When Au₂InSnSb₂ (R3m) (ε_[0001] = +1.5%, uniaxial) is calculated with r²SCAN+rVV10, the electronic DOS in a window of about ±0.2 eV centered on the Fermi energy is 0.439 states/eV per atom.